DFT results

Zr₂N (P4₂/mnm), (001) surface, 6.5 Å film / PBE (remark: doubtful: it includes the strain energy of another functional's geometry) / surface energy γ: 2.2 J/m^2
ordered PdSe₀.₇₅S₁.₂₅ (R3) / r2SCAN (remark: doubtful: it includes the strain energy of another functional's geometry) / excess enthalpy over a mechanical mixture of Pa-3 PdSe₂ and Pa-3 PdS₂: 18.05 meV atom⁻¹